formula, space group, system, functional, result
Cu₂RuCl₆, "R3̄, No. 148", -, r²SCAN+rVV10, "single-layer total magnetization 2 μB per formula unit; single-layer thickness (outermost atoms, center to center) 2.75 Å; layer strain upon isolation from the bulk 0.4 %; bulk interlayer spacing 5.68 Å; shortest interlayer contact 3.50 Å"
Sc2O2S, P63/mmc, N on S's site, r²SCAN with HSE06 band edges, number of unpaired electrons in the 0 charge state 1; number of unpaired electrons in the -1 charge state 0.00